Computed values

Within PW91, rhombohedral GaBP₂ (R3m, #160) is found to have a transverse elastic wave velocity in the polycrystal of 4.514 km s⁻¹ and a Debye temperature ΘD from the average sound velocity of 584.2 K. Within AM05, cubic SnPdTh (F-43m, #216) (remark: without LO-TO splitting) is found to have a highest-frequency Γ mode without LO–TO splitting of 140 cm-1. Within GFN1-xTB (tight binding), GeSi3 (C2) is found to have an atomic volume of 20.7 Å^3/atom. MgFeF4 (Cmmm) was studied in PET-OMat-S (machine-learned potential), where its G_Hill equals 38.52 GPa and its modulus of elasticity (Hill average) equals 101.4 GPa.